Pb3CuHf5 [P63/mcm] / GGA-PBEsol / density of states within about 0.4 eV of the Fermi level 0.717 states/eV per atom